Simulation summary

PBEsol+DMFT predicts that CaFeSb2 (#129) has a computed band gap of 0.0 eV.
evGW@r²SCAN predicts that Na4CdAs2 (R-3m) has a computed band gap of 1.7 eV.